{"compound": "francium chromium selenide FrCrSe2", "space_group": "R-3m", "system": "(11-20) facet, 7.7 Å film", "method": "optB86b-vdW+U", "remark": "doubtful: it includes the strain energy of another functional's geometry", "surface energy [J/m²]": 0.50}